Simulation summary

We ran DFT-HSE06 on Mg6ZnHgSe6Te2 [Cm] and found that its theoretical band gap is 2.22 eV.
When the (100) surface of TbPd2Ge2 [I4/mmm] (4.2 Å film) is calculated with DFT-PBEsol, the work function is 4.38 eV.